First-principles data

Ta5MoC5 (space group No. 1) was studied in DFT-r2SCAN, where its mean distance from Ta to its 5 nearest neighbours equals 2.196 Å.